r2SCAN run on CoRuIr3 in C2/m finished: Co 3d electron count per atom (filled states) = 7.6, DOS-weighted average of E − EF over occupied Co 3d states = -2.85 eV, Ru 4d electron count per atom (filled states) = 7.2, DOS-weighted average of E − EF over occupied Ru 4d states = -3.54 eV, Ir 5d electron count per atom (filled states) = 7.9, DOS-weighted average of E − EF over occupied Ir 5d states = -4.03 eV